First-principles data

r2SCAN run on In2Ag3LiBa2Ge2 (Pmm2, #25) finished: electronic DOS in a window of about ±0.4 eV centered on the Fermi energy = 0.521 states/eV per atom, mixing enthalpy with respect to P-4m2 Ba2LiAg3In4 and P-4m2 Ba2LiAg3Ge4 = 2.140 meV per atom
r2SCAN run on Ba2SrPd9 (C2/m), neutral Pd vacancy (site 1 of 3), 36-atom cell finished: electronic DOS in a window of about ±0.4 eV centered on the Fermi energy = 0.658 states/eV per atom
r2SCAN run on ZrHfS3Te (P-3m1, #164), neutral V(Zr), 36-atom cell finished: electronic DOS in a window of about ±0.4 eV centered on the Fermi energy = 0.143 states/eV per atom
PBEsol run on Ba3NiSb2O9 (P-3m1), neutral O vacancy (next to 1 Ni and 1 Sb), 30-atom cell (remark: doubtful: the moment doesn't fit the electron count, so bands are partly filled on this k-mesh) finished: electronic DOS in a window of about ±0.4 eV centered on the Fermi energy = 0.184 states/eV per atom, spin polarization around the Fermi energy = -46.76 %, total magnetic moment per cell = 3.308 μ_B, maximum local spin moment = 1.533 μ_B
HSE06 run on Al2Ag3La (P6/mmm, #191), Zn(Al), 1 in 12 finished: electronic DOS in a window of about ±0.4 eV centered on the Fermi energy = 0.458 states/eV per atom
r2SCAN run on HfTa2Ge2 (P4/mbm), Ga substituting for Ge, 1 in 12 finished: electronic DOS in a window of about ±0.4 eV centered on the Fermi energy = 0.265 states/eV per atom
r²SCAN+rVV10 run on Hf2ZrNi2Si3 (C2/m) finished: electronic DOS in a window of about ±0.4 eV centered on the Fermi energy = 0.485 states/eV per atom
rev-vdW-DF2 run on Al5Ni2RhRu2 (P4mm, #99) finished: electronic DOS in a window of about ±0.4 eV centered on the Fermi energy = 0.451 states/eV per atom
HSE06 run on Zr2Mg3 (R-3m, #166), Ti(Zr), 1 in 14 finished: electronic DOS in a window of about ±0.4 eV centered on the Fermi energy = 0.523 states/eV per atom
MS-PBEl run on Ni2Ge (P63/mmc, #194), As(Ni) (11-fold site), 1 in 24 finished: electronic DOS in a window of about ±0.4 eV centered on the Fermi energy = 0.516 states/eV per atom
HSE06 run on Pt8Al2Si (P-1), Cu substituting for Pt (10-fold site), 1 in 24 finished: electronic DOS in a window of about ±0.4 eV centered on the Fermi energy = 0.288 states/eV per atom
HISS run on Al5NiTi (P4/mmm, #123) finished: electronic DOS in a window of about ±0.4 eV centered on the Fermi energy = 0.327 states/eV per atom